Computed values

Q: What does DFT-r2SCAN give for NbTc [Fd$\bar{3}$m]?
A: The crystallographic density D$_{x}$ is 9.96 g/cm^3, the ΔE vs. competing phases is 263 meV/atom, the E$_{coh}$ per atom is 6.51 eV/atom and the density of states at the Fermi level is 0.77 per eV per atom.

Q: What does r2SCAN+rVV10 give for Rb2AgRhF6 [Fm-3m]?
A: The crystallographic density D$_{x}$ is 5.15 g/cm^3, the ΔE vs. competing phases is -33 meV/atom and the E$_{coh}$ per atom is 3.89 eV/atom.

Q: What does DFT-r2SCAN give for LiZn$_{7}$ [Fm$\bar{3}$m]?
A: The crystallographic density D$_{x}$ is 6.86 g/cm^3, the ΔE vs. competing phases is 70 meV/atom, the E$_{coh}$ per atom is 1.52 eV/atom and the density of states at the Fermi level is 0.25 per eV per atom.

Task: estimate the DFT-r2SCAN result for Zr$_{5}$Pb$_{3}$Ge [P6$_{3}$/mcm].
Answer: crystallographic density D$_{x}$ 9.56 g/cm^3, ΔE vs. competing phases -55 meV/atom, E$_{coh}$ per atom 5.11 eV/atom and density of states at the Fermi level 0.56 per eV per atom

Q: What does r2SCAN+rVV10 give for BBr₄Na [P2₁/m, no. 11]?
A: The crystallographic density D$_{x}$ is 3.43 g/cm^3, the ΔE vs. competing phases is 15 meV/atom and the E$_{coh}$ per atom is 3.18 eV/atom.

Q: What does r2SCAN+rVV10 give for BaSbO$_{2}$Cl [Cmcm]?
A: The crystallographic density D$_{x}$ is 5.27 g/cm^3, the ΔE vs. competing phases is -58 meV/atom and the E$_{coh}$ per atom is 4.80 eV/atom.

Task: estimate the DFT-r2SCAN result for PaIn$_{3}$ [Pm$\bar{3}$m].
Answer: crystallographic density D$_{x}$ 9.54 g/cm^3, E$_{coh}$ per atom 3.65 eV/atom and density of states at the Fermi level 1.211 per eV per atom

Q: What does DFT-PBEsol give for ScNi [Pm-3m]?
A: The crystallographic density D$_{x}$ is 5.66 g/cm^3 and the density of states at the Fermi level is 0.67 per eV per atom.

Task: estimate the DFT-r2SCAN result for LiIrBeAl [F$\bar{4}$3m].
Answer: crystallographic density D$_{x}$ 8.08 g/cm^3, ΔE vs. competing phases 84 meV/atom, E$_{coh}$ per atom 4.57 eV/atom and density of states at the Fermi level 0.29 per eV per atom

Q: What does DFT-r2SCAN give for Li2NbN2 [P-3m1]?
A: The crystallographic density D$_{x}$ is 4.82 g/cm^3, the E$_{coh}$ per atom is 4.80 eV/atom and the density of states at the Fermi level is 0.30 per eV per atom.

Q: What does DFT-r2SCAN give for Rh$_{2}$Te$_{3}$ [P6$_{3}$22]?
A: The crystallographic density D$_{x}$ is 8.47 g/cm^3, the ΔE vs. competing phases is 103 meV/atom, the E$_{coh}$ per atom is 3.88 eV/atom and the density of states at the Fermi level is 0.62 per eV per atom.

Task: estimate the r2SCAN+rVV10 result for NaLi$_{2}$Cu$_{2}$S$_{3}$ [P$\bar{3}$m1].
Answer: crystallographic density D$_{x}$ 3.19 g/cm^3, ΔE vs. competing phases 87 meV/atom, E$_{coh}$ per atom 3.61 eV/atom and density of states at the Fermi level 0.30 per eV per atom

Q: What does r2SCAN+rVV10 give for Li$_{2}$TlAlS$_{4}$ [Pmn2$_{1}$]?
A: The crystallographic density D$_{x}$ is 3.63 g/cm^3, the ΔE vs. competing phases is -1 meV/atom and the E$_{coh}$ per atom is 3.82 eV/atom.

Task: estimate the DFT-r2SCAN result for ZrNb$_{3}$ [Cmcm].
Answer: crystallographic density D$_{x}$ 8.03 g/cm^3, ΔE vs. competing phases 78 meV/atom, E$_{coh}$ per atom 6.17 eV/atom and density of states at the Fermi level 1.35 per eV per atom

Task: estimate the DFT-r2SCAN result for Ti$_{2}$H$_{3}$ [P4$_{2}$/mcm].
Answer: crystallographic density D$_{x}$ 3.97 g/cm^3, ΔE vs. competing phases 5 meV/atom, E$_{coh}$ per atom 3.76 eV/atom and density of states at the Fermi level 0.26 per eV per atom

Task: estimate the r2SCAN+rVV10 result for Cu$_{2}$Te [P$\bar{3}$m1].
Answer: crystallographic density D$_{x}$ 7.54 g/cm^3, ΔE vs. competing phases 30 meV/atom, E$_{coh}$ per atom 3.62 eV/atom and density of states at the Fermi level 0.14 per eV per atom
When Cu2Te (phase not stated) is measured, the density is 7.27 g/cm³ and the cohesive energy is 3.18 eV per atom (heats of formation).